Stillinger-Weber (force field) gives HgCd$_4$SeTe$_4$ [I$\bar{4}$] (uniaxial [110] strain of -1.2%) (remark: without LO-TO splitting) a maximum zone-center phonon frequency (no LO-TO splitting) of 230 cm^-1.